DFT results

layered LiNbO2(0001) contacted by orthorhombic W2C(010) was studied in r2SCAN+rVV10 with HSE06 band edges (remark: this method failed a lab check: a barrier's change between two metals on one substrate), where its electron Schottky barrier equals 2.24 eV and its hole Schottky barrier equals 0.122 eV. Within r2SCAN+rVV10, an In(101) contact to HfSe2 monolayer is found to have an energy per unit area to separate the interface into unrelaxed slabs of 0.470 J/m2, a monolayer–substrate separation of 3.08 Å, a contact work function of 3.92 eV and a VL shift on addition of the two-dimensional layer of 0.942 eV. cubic C(111) with a tetragonal W5Si3(110) overlayer, fit 3 was studied in r2SCAN+rVV10, where its shortest film–substrate distance equals 1.91 Å. Sr9In3O2 (No. 164) was studied in DFT (r2SCAN), where its V/N equals 32 A^3/atom. Within r2SCAN+rVV10 with HSE06 band edges, a film of rhombohedral LiNbO3(11-20) on triclinic HfZrO4(110) [baddeleyite (110)] is found to have a VBO (LiNbO3 relative to HfZrO4) of -0.681 eV and a CBO (LiNbO3 relative to HfZrO4) of -1.01 eV. tetragonal LaCuOSe(100) with a zinc-blende ZnTe(110) overlayer was studied in r2SCAN+rVV10, where its work of separation (WoS) equals 0.465 J/m2, its shortest film–substrate distance equals 2.53 Å and its interfacial dipole energy equals 0.819 eV. orthorhombic NiGe(001) with a hexagonal Ru(10-11) overlayer was studied in r2SCAN+rVV10, where its work of separation (WoS) equals 3.91 J/m2, its shortest film–substrate distance equals 2.32 Å and its contact potential difference (CPD) equals 0.447 eV. Within r2SCAN+rVV10, Pm-3m BaZrO3(100) on I4/m Ba2CaWO6(110) is found to have a work of separation (WoS) of 2.71 J/m2, a shortest film–substrate distance of 1.99 Å and an interfacial dipole energy of 1.46 eV.